Bi3SbGe2O10 in P1 by GGA-PBEsol -> ΔH_mix relative to Bi2GeO5 (Cmc21) and Sb2GeO5 (Cmc21) 1.854 meV per atom